DFT results

formula & space group & system & method & remark & result \\
\hline
Fe5 Ta1 Ti4 & P4/mmm & - & EAM (force field) & - & shear modulus (Hill average) 55.01 GPa; Young's modulus (Hill average) 146.7 GPa; elastic constant C11 180.2 GPa; elastic constant C12 130.7 GPa; elastic constant C13 130.0 GPa; elastic constant C33 179.3 GPa \\
Ca2 Ga3 In1 Zn4 & P-4m2 & point defect Mg$_\text{In}$, 1 in 4 & r2SCAN meta-GGA & doubtful & substitution energy 0.14 eV \\
I3 In1 Sn1 (11-20) surface & R-3 & 8.0 Å film & r2SCAN meta-GGA & - & ionization energy 5.55 eV \\
Ge7 S1 Se2 Te4 & Cm & point defect Bi$_\text{Te}$ (site 2 of 4), 1 in 12 & r2SCAN meta-GGA & - & substitution energy 1.04 eV \\
Rh1 Sn1 Sr1 (100) surface & P4/nmm & 6.7 Å film & r²SCAN+SOC & doubtful: it includes the strain energy of another functional's geometry & surface energy 0.73 J/m2 \\
FrNa2P & Pmmn & As substituting for P, 1 in 8 & HSE06 hybrid DFT & - & calculated widest gap near the Fermi level 0.629 eV; calculated gap between filled and empty levels 0.629 eV \\
Ge3 Se1 Sn2 Te4 (11-20) surface & R3m & 6.5 Å film & HSE06 hybrid DFT & doubtful: the cell's symmetry or starting geometry may have kept it from a lower structure & ionization energy 5.06 eV \\
Cr1 La1 O1 Se2 & C2/m & - & GGA-PBEsol & - & volume 18.4 Å³/atom \\